{"formula": "HgC₄N₃H₅Cl₂", "sg": "#11", "case": "(001) face, H-terminated, with C and 2 H beneath", "xc": "r2SCAN+rVV10", "direction-averaged surface stress (tensile positive) [N/m]": -0.1}